zinc-blende GaP (F-43m), (110) surface, 5.8 Å film
functional: revPBE
surface energy γ: 0.69 J m⁻²
lab value: surface energy 1.9 J/m² (zinc-blende, (110) face)

Zr2TiN3 (I4/mmm), (001) surface, 6.8 Å film
functional: r²SCAN+rVV10
DOS near EF (about ±0.2 eV): 0.422 states/eV per atom

R8 germanium, neutral V_Ge defect (site 1 of 2), 32-atom simulation cell, with respect to the elemental phases
functional: GFN1-xTB (tight binding)
formation energy E_f: 0.28 eV

BiSbSeTe2 (C2/m, #12), 2D form, 1 ML
functional: HSE06@PBE
CBM depth below vacuum: 4.15 eV

NaAgSc2TeSe3 (Pmmm, #47)
functional: DFT (r2SCAN)
crystal density: 5.343 g/cc
average nearest-neighbor distance ⟨dNN⟩: 2.809 Å
lattice parameter a: 5.617 Å
b-axis lattice constant: 5.681 Å
c: 5.700 Å
average distance between Te and its 6 nearest neighbours: 2.833 Å

SnPbSTe (R3m, #160)
functional: MACE-MPA-0 (machine-learned potential)
formation enthalpy: -0.41 eV/atom

Si3C (P3m1), B substituting for C, 1 in 9
functional: DFT (PBEsol)
substitution energy: -1.15 eV

SnSi2Ge3(100) slab (I-4m2, #119), H-capped slab of thickness 8.1 Å
functional: HSE06@PBE
calculated smallest direct gap: 1.474 eV

RhCo, (100)-cut slab, ~8 Å thick ({0001} of the parent hexagonal lattice), outermost Co replaced by Al
functional: AM05
vacuum work function: 4.71 eV

WGeSi (Cm, #8)
functional: MACE-MPA-0 (machine-learned potential)
atomic volume: 14.4 Å^3/atom

WMoS2Te2 (P3m1)
functional: PBE+D3(BJ)
calculated largest gap near EF: 0.416 eV
calculated HOMO-LUMO energy gap ΔEHL: 0.416 eV

ZrTiCSe (R3m, #160), neutral Ti_Zr defect, 28-atom simulation cell, with respect to the elemental phases
functional: DFT (PBEsol)
formation energy E_f: 0.37 eV

Pt2Mo-type VNi2(010) slab, film thickness 3.6 Å
functional: DFT (PBE)
average nearest-neighbor distance ⟨dNN⟩: 2.424 Å
geometric slab thickness excluding atomic radii: 1.788 Å
minimum distance between any two atoms: 2.424 Å

TbYAl8 (Imm2, #44)
functional: PET-OMat-S (machine-learned potential)
formation enthalpy: -0.35 eV/atom

CrZn3As2Cl2 (Cmm2, #35), neutral V_As defect, 32-atom simulation cell, with respect to the elemental phases
functional: SevenNet-l3i5 (machine-learned potential)
remark: doubtful: it relaxed to a cell whose proportions differ from the given one's by over 8%
formation energy E_f: 0.82 eV

omega-phase titanium(10-10) slab, film thickness 16.7 Å
functional: DFT (PBE)
vacuum work function: 3.36 eV
lab value: Ti (P63/mmc): work function 4.33 eV (approximate)